hexagonal CuFeSc2O5 (P-6m2, hexagonal) / r2SCAN+U / ΔEf -2.72 eV atom⁻¹
trigonal Co2PdGa3 (P-3m1, trigonal) / r2SCAN / bulk modulus 167 GPa
monoclinic Fe6O11H4 (C2, monoclinic) / r2SCAN+U+rVV10 / mean atomic volume 8.9 Å^3/atom
monoclinic NiB2O4 (nickel metaborate) (C2/c, monoclinic), double counting: following, bands: pbesol, kelvin: 600 / PBEsol+DMFT at 600 K / magnetic-ion character at the poorer band edge in DMFT, set to 0 if gapless or if a wide band determines the gap 65 %
orthorhombic Na4Li5Cu5SiTe9 (C222_1, orthorhombic), (910) facet / r2SCAN / surface energy per unit area 0.34 J m-2
orthorhombic SrTaSO7 (Aea2, orthorhombic) / r2SCAN / mass per unit volume 4.94 g/cm^3 / E_hull (compound itself excluded from the hull) 75 meV atom⁻¹ / cohesive energy per atom 5.72 eV atom⁻¹
Y2Ge (Pnnm) / r2SCAN / mass per unit volume 5.11 g/cm^3 / E_hull (compound itself excluded from the hull) 81 meV atom⁻¹ / cohesive energy per atom 4.78 eV atom⁻¹ / DOS(EF) 0.52 per eV per atom
tetragonal Mn2Pd3 (I4/mmm, tetragonal) / r2SCAN / maximum atomic magnetic moment μ_max 4.08 μ_B / saturation magnetization 0.00 T / absolute DOS spin polarization at EF 0.00 % / energy gain of the FM state over the most stable alternative spin configuration -151 meV per magnetic atom; vs experiment: Mn2Pd3 (phase not stated): ordered moment = 4.1 μB (for Mn, neutron diffraction)
orthorhombic Li2CoN (Immm, orthorhombic), double counting: fixed, bands: r2scan, kelvin: 600 / r2SCAN+DMFT at 600 K with a fixed double counting, paramagnetic / charge gap of the paramagnetic DMFT solution 0.0 eV / maximum persistent local moment μ_loc (one Cartesian component, paramagnetic DMFT) 0.85 μ_B / maximum DMFT instantaneous local moment √⟨m_z²⟩ 1.59 μ_B
RbFeSiO4 (C2) / r2SCAN / mass per unit volume 3.37 g/cm^3 / E_hull (compound itself excluded from the hull) 53 meV atom⁻¹ / cohesive energy per atom 5.38 eV atom⁻¹
orthorhombic CaAg2WS4 (Imm2, orthorhombic) / r2SCAN / mean atomic volume 22.0 Å^3/atom
monoclinic BaMgVF6 (C2, monoclinic) / r2SCAN+U / mean atomic volume 15.3 Å^3/atom
rhombohedral Be2ZrTiO6 (R-3, rhombohedral) / HSE06 / theoretical direct gap Eg^dir 4.76 eV / bandgap calculated with spin–orbit coupling (SOC) 4.54 eV
rhombohedral W4Al (R-3m, rhombohedral) / r2SCAN / mean atomic volume 15.7 Å^3/atom
triclinic Cs4NaPbNS3 (P-1, triclinic) / r2SCAN / mean atomic volume 36.5 Å^3/atom
monoclinic V2OS3 (Pm, monoclinic) / r2SCAN+rVV10 (remark: the magnetic order is undecided) / net magnetic moment μ 0.00 μ_B/atom
triclinic YNbPd2Se5 (P1, triclinic) / r2SCAN+rVV10 / mass per unit volume 6.41 g/cm^3 / E_hull (compound itself excluded from the hull) 81 meV atom⁻¹ / cohesive energy per atom 4.74 eV atom⁻¹ / DOS(EF) 0.19 per eV per atom
cubic Sc8MnRh7 (Pm-3m, cubic) / r2SCAN / rigidity modulus 56 GPa / Young's modulus (Y) 148 GPa
orthorhombic Ag2AlSn3Ge3 (Cmcm, orthorhombic) / r2SCAN / mean atomic volume 25.2 Å^3/atom
tetragonal AlVBO4 (P4_122, tetragonal) / r2SCAN+U / bulk modulus 256 GPa
rhombohedral ScBe3AlC3 (R3m, rhombohedral) / r2SCAN / mean atomic volume 9.1 Å^3/atom
rhombohedral Cr2Ru2O11 (R32, rhombohedral) / derived from the RPA on the spins' coupling (on r2SCAN+U's orbitals) / EFM − E_AFM for the lowest antiparallel configuration (RPA) 380 meV per magnetic atom
orthorhombic Cu2NiWS5 (Cmcm, orthorhombic) / r2SCAN+rVV10 / maximum atomic magnetic moment μ_max 1.28 μ_B / saturation magnetization 0.07 T / absolute DOS spin polarization at EF 3 % / energy gain of the FM state over the most stable alternative spin configuration -111 meV per magnetic atom
orthorhombic CaCo2AlSi2 (Cmmm, orthorhombic) / the RPA on the volume (on r2SCAN's orbitals) / equilibrium volume V0 within the random phase approximation (RPA) 15.03 Å^3/atom
K2HgTe2 (I-42d), (110) surface / r2SCAN+rVV10 / surface energy per unit area 0.26 J m-2
CoSn2O2F3 (P21/c) / r2SCAN+U+rVV10 / mean atomic volume 15.0 Å^3/atom
orthorhombic InGaO (Pmma, orthorhombic) / r2SCAN / mass per unit volume 6.03 g/cm^3 / E_hull (compound itself excluded from the hull) 221 meV atom⁻¹ / cohesive energy per atom 3.65 eV atom⁻¹ / DOS(EF) 0.19 per eV per atom
tetragonal Ti5CoC5 (P4/nmm, tetragonal) / r2SCAN / ΔEf -0.86 eV atom⁻¹
tetragonal Ta10Au (I4/mmm, tetragonal) / r2SCAN / mass per unit volume 16.87 g/cm^3 / cohesive energy per atom 7.56 eV atom⁻¹ / DOS(EF) 1.014 per eV per atom
rhombohedral HfTiC2 (R-3m, rhombohedral) / r2SCAN / mass per unit volume 9.17 g/cm^3 / E_hull (compound itself excluded from the hull) 47 meV atom⁻¹ / cohesive energy per atom 7.55 eV atom⁻¹ / DOS(EF) 0.12 per eV per atom
rhombohedral MgTe (magnesium telluride) (R-3m, rhombohedral), (0001) facet / r2SCAN+rVV10 / surface energy per unit area 0.06 J m-2
Ru3Se5F2 (P21) / r2SCAN+rVV10 (remark: the magnetic order is undecided) / maximum atomic magnetic moment μ_max 1.05 μ_B / saturation magnetization 0.00 T / energy gain of the FM state over the most stable alternative spin configuration -3 meV per magnetic atom